Computed values

When Ga2 N3 Y1 (P-3m1, trigonal) is calculated with WC, the formation energy from the elements is -0.62 eV/atom.